- AuCl3Rb4 (Pm-3m): PET-MAD-S 1.6 (machine-learned potential) bulk elastic modulus 15 GPa
- TaNbW3 (I4mm): SevenNet-l3i5 (machine-learned potential) bulk elastic modulus 264 GPa